Formula  Space group  Case  Theory  Result
MoIrCo₃Ni₃  #115  -  PBEsol  density of states within about 0.2 eV of the Fermi energy 1.257 states/eV per atom; spin polarization near the Fermi level -18.73 %
ZrNbCAs  #164  (10-10) in-plane biaxial strain of +1.2%  r²SCAN  atomic volume 15.6 Å³ per atom